Computed values

With r2SCAN, we obtain for PbSn₂Mg₂Te₅ (I4mm, No. 107) a formation energy per atom of -0.6 eV/atom.
With HSE06, we obtain for Mg₂Cd₃AgCu₂ (C222, No. 21) (remark: doubtful: it includes the strain energy of another functional's geometry) a formation energy per atom of -0.1 eV/atom.
Calculations on Mg₄HfSiO₈ (P3m1, No. 156) with rMS-RPBEl yield a formation energy per atom of -2.7 eV/atom.
With mBEEF, we obtain for Mn₂Ga₂Si (P-3m1, No. 164) (spins ferromagnetic) (remark: doubtful: it includes the strain energy of another functional's geometry) a formation energy per atom of -0.1 eV/atom.
With optB86b-vdW, we obtain for Ni₂Cu₇Sn₃ (Imm2, No. 44) (remark: doubtful: it includes the strain energy of another functional's geometry) a formation energy per atom of 0.0 eV/atom.
Calculations on Ba₂CdIn₇ (P-4m2, No. 115) with PET-OMat-S (machine-learned potential) yield a formation energy per atom of -0.4 eV/atom.
With LDA, we obtain for La₂CrIr₃P₄ (P-4m2, No. 115) (remark: doubtful: it includes the strain energy of another functional's geometry) a formation energy per atom of -1.0 eV/atom.
Calculations on Nb3Ru4Zn (R-3m) with r2SCAN+SOC yield a formation energy per atom of -0.4 eV/atom.
With LDA, we obtain for SrZrPI (R3m, No. 160) (remark: doubtful: it includes the strain energy of another functional's geometry) a formation energy per atom of -1.2 eV/atom.
With HSE06, we obtain for Al₂Ga₄SbPAs₄ (Cm, No. 8) a formation energy per atom of -0.5 eV/atom.
Calculations on In4AlNSb4 (R3m) with SCAN+rVV10 (remark: doubtful: it includes the strain energy of another functional's geometry) yield a formation energy per atom of 0.0 eV/atom.
Calculations on LaPdCuLi (R3m) with WC (remark: doubtful: it includes the strain energy of another functional's geometry) yield a formation energy per atom of -0.3 eV/atom.
With PBEsol, we obtain for PtAgRu₆ (P2/m, No. 10) a formation energy per atom of 0.2 eV/atom.
Calculations on GaAl₂C (R-3m, No. 166) with HSE06 (remark: doubtful: it includes the strain energy of another functional's geometry) yield a formation energy per atom of 0.0 eV/atom.
Calculations on Zr₃In₂Ga (P4/mmm, No. 123) with r2SCAN yield a formation energy per atom of -0.5 eV/atom.
With BLYP, we obtain for ordered Sr₀.₂₅Ca₀.₇₅Cu (P3m1, No. 156) (remark: doubtful: it includes the strain energy of another functional's geometry) a formation energy per atom of -0.3 eV/atom.
With PET-OMat-S (machine-learned potential), we obtain for Mo₄Al₂CN (P-31m, No. 162) a formation energy per atom of -0.2 eV/atom.
With r2SCAN, we obtain for Co₆PtNi₅ (Immm, No. 71) a formation energy per atom of 0.0 eV/atom.
With HSE06, we obtain for NbMoCu₂Al₄ (C2, No. 5) (remark: doubtful: it includes the strain energy of another functional's geometry) a formation energy per atom of -0.2 eV/atom.
With r2SCAN, we obtain for Y₂SO₆ (I-42m, No. 121) a formation energy per atom of -3.0 eV/atom.
With PBEsol, we obtain for Ag₃SH₂ (Immm, No. 71) a formation energy per atom of 0.2 eV/atom.
With HSE06, we obtain for LiVSe₂ (R3m, No. 160) a formation energy per atom of -1.0 eV/atom.
Calculations on ScHfBi (I4/mmm, No. 139) with PBEsol yield a formation energy per atom of -0.5 eV/atom.
Calculations on CsTlF₂ (Amm2, No. 38) with PET-MAD-S 1.6 (machine-learned potential) yield a formation energy per atom of -2.4 eV/atom.
Calculations on La₆TaO₁₂ (R-3, No. 148) with SevenNet-l3i5 (machine-learned potential) yield a formation energy per atom of -3.3 eV/atom.
Calculations on marcasite iridium pernitride with PBEsol yield a formation energy per atom of 0.2 eV/atom.
With MS0, we obtain for CaPdGe (P21/c) (remark: doubtful: it includes the strain energy of another functional's geometry) a formation energy per atom of -0.8 eV/atom.
Calculations on ordered NaBr₀.₅I₀.₅ (Imma, No. 74) with WC (remark: doubtful: it includes the strain energy of another functional's geometry) yield a formation energy per atom of -1.7 eV/atom.
Calculations on LaZnGa₃ (I-4m2, No. 119) with AM05 (remark: doubtful: it includes the strain energy of another functional's geometry) yield a formation energy per atom of -0.5 eV/atom.
Calculations on ordered Sr₀.₅Ca₀.₅O (P-3m1, No. 164) with HSE06 yield a formation energy per atom of -2.7 eV/atom.
Calculations on Cr₈Os (I4/mmm, No. 139) with PET-OMat-S (machine-learned potential) yield a formation energy per atom of 0.0 eV/atom.
With r2SCAN, we obtain for Ir7Ga (Fm-3m) a formation energy per atom of -0.1 eV/atom.